Calculated properties

Formula; Symmetry; System; Theory; Result
CoSb2-type iridium pernitride; -; +1.2% uniaxial strain along [010]; r2SCAN; lowest optical phonon frequency at Γ (imaginary shown as negative) 174.5 cm^-1
Zr2Bi; I4/mmm, #139; -; r2SCAN+rVV10; theoretical bandgap 0.0 eV